Calculated properties

According to r2SCAN, a Ga atom (bonded to 6 O; 3.93 Å from the defect) at interstitial H (charge -1; as a hydroxyl; nearest metals Ga at 2.5 Å, In at 2.6 Å, Ga at 2.6 Å, In at 2.8 Å and Ga at 2.9 Å) in amorphous indium gallium oxide with an atomic In:Ga ratio of 1:2 (remark: such values missed their lab check; a learned potential made the glass; metals trap two of the electrons, and in HSE06 such forms are almost never as stable as charge +1; includes a lasting rearrangement of the glass) has a gallium-71 quadrupolar coupling C_Q of 9.0 MHz and an asymmetry ηQ of the quadrupole coupling tensor of 0.48.

At the RPBE//rev-vdW-DF2 level, the reaction CH3C(O)CH2O* → CH3C(CH2)O* + O* on Cu(111) shows an energy barrier for the surface reaction from the adsorbed initial state of 1.23 eV.

According to ωB97M-V//ωB97X-D3(BJ), the reaction TeCl(NH2)(g) + e⁻ → TeCl(g) + NH2⁺(g) + 2e⁻ (remark: not checked against measurements) has a thermodynamic energy threshold E_thr at 0 K of 13.44 eV.

According to r2SCAN, a Ga atom (bonded to 4 O; 3.69 Å from the defect) at an O vacancy (charge +2; the missing O was bonded to 2 In and 1 Ga; nearest metals In at 2.1 Å, Ga at 2.4 Å, In at 2.8 Å, In at 3.1 Å and In at 3.5 Å) in amorphous In-Ga oxide (In:Ga = 3:1) (remark: such values missed their lab check; a learned potential made the glass; includes a lasting rearrangement of the glass; the sign means little, as η is near 1) has a gallium-71 quadrupolar coupling C_Q of -11.9 MHz and an asymmetry ηQ of the quadrupole coupling tensor of 0.91.